Computed values

| Formula | Symmetry | Functional | Remark | Energy relative to the composition-weighted average of LaAlO₃ and LaInO₃ in their R3̄c forms [meV per atom] |
|---|---|---|---|---|
| AlInLa₂O₆ | R3̄ | r2SCAN+D4 | doubtful: the cell and its end members may not have kept one structure | 25.09 |